Calculated properties

interstitial Rb in a-SiN:H with 20 at.% H, charge +1, Fermi level at mid-gap, mean over cells' lowest sites
functional: PBEsol on r2SCAN geometries
remark: not checked against measurements; the glass is a bond-switching model; the guest binds to a flaw of the glass in some cells
solution energy with respect to elemental bulk Rb: -0.93 eV
solution energy relative to a free Rb atom: -1.76 eV

Ti-substituted Pca2₁ ZrO2, 6.25% of cation sites, clamped to the polar phase's (111) plane at -3% biaxial strain, in its own lowest orientation, one quasi-random Zr30Ti2O64 cell
functional: DFT-r2SCAN
remark: not checked against measurements
theoretical Eg (counting any defect levels): 3.48 eV

free-standing (101) slab of polar orthorhombic (Pca21) ZrO2 with 4 cation layers, polar axis c, with 1 × (OH⁻ added on the positive face and H⁺ added on the negative face) per 37 Å² cell
functional: r2SCAN+rVV10
remark: not checked against measurements
mean d(M–O_2c) at the P⁺ surface: 2.03 Å
mean net Bader charge of O coordinated to 2 metal atoms at the positive polar face: -1.28 e
mean d(M–O_3c) at the P⁺ surface: 2.17 Å
mean net Bader charge of O coordinated to 3 metal atoms at the positive polar face: -1.33 e
avg. OH–cation bond length (CN 2, positive polar face): 2.22 Å
average Bader charge of OH coordinated to 2 cations on the positively polarized surface: -0.71 e

indium-doped ZrO2, monoclinic P21/c polymorph, 6.25% cation-site substitution, 1.56% of O sites vacant as compensation, clamped to the polar phase's (001) plane at 0% biaxial strain, in its own lowest orientation, one quasi-random Zr30In2O63 cell
functional: HSE06 on r2SCAN+rVV10 geometries
remark: not checked against measurements
theoretical Eg (counting any defect levels): 4.91 eV

a-InGaZnO4 (low density, 5.24 g/cc), O atom (bonded to 1 In and 2 Ga; 2.97 Å from the defect) at an O vacancy (charge +2; the missing O was bonded to 2 Ga and 1 Zn; nearest metals Zn at 1.7 Å, Ga at 2.6 Å, Ga at 2.8 Å, Ga at 3.6 Å and Ga at 3.7 Å)
functional: HSE06 on r2SCAN geometries
remark: such values missed their lab check; a learned potential made the glass; includes a lasting rearrangement of the glass
¹⁷O QCC (C_Q): 6.14 MHz

otherwise H-covered Si(110), reaction GeCl2(g) → GeCl2* (addition to dangling bonds; the Ge atom bridges the two sites) at two bonded surface atoms (bare Ge and bare Ge), 1.25 nm² cell
functional: transition-state theory on HSE06-D3(BJ)//r2SCAN+rVV10 with a ωB97M-V cluster correction
remark: r2SCAN+rVV10 missed its lab check on barriers; a barrierless path may exist
log10 of the reaction rate per free site in s⁻¹ from the gas at 1 Torr and 600 °C: 4.0
log10 of the reaction rate per free site in s⁻¹ from the gas at 1 Torr and 800 °C: 3.6
log10 of the reaction rate per free site in s⁻¹ from the gas at 1 Torr and 1000 °C: 3.3
log10 of the rate constant in s⁻¹ from the adsorbed state at 400 °C: 10.7
log10 of the rate constant in s⁻¹ from the adsorbed state at 600 °C: 11.1
log10 of the rate constant in s⁻¹ from the adsorbed state at 800 °C: 11.3

C absorbed interstitially just under the Al-terminated RuAl(100) surface, 1.4 C atoms/nm², most stable site up to 2.15 Å deep
functional: rev-vdW-DF2
C height above the topmost atoms of the clean surface: -1.09 Å
shortest C–Al distance: 2.00 Å
shortest C–Ru distance: 2.04 Å
QTAIM charge of C: -1.52 e

isolated Cd⁰–Hg⁰ atom pair, lowest electronic state found, relative to the separate atoms
functional: scalar-relativistic PBE0
remark: not checked against measurements
interaction energy at a separation of 2.6 Å: 0.426 eV
interaction energy at a separation of 2.8 Å: 0.155 eV
interaction energy at a separation of 3 Å: 0.033 eV